Calculated properties

1. NaUN2 (I41/amd, #141): PBE calculated minimum direct band gap 0.24 eV
2. K5Co2F12 (C2/m, #12): HSE06 Eg (HSE06) 2.13 eV
3. LiPdCrF6 (P42nm): r2SCAN+U ρ 4.41 g/cc, ΔE vs. competing phases -3 meV atom⁻¹
4. NbNCl2 (Cmcm, #63): r2SCAN+U+rVV10 V/N 26.3 Å³/atom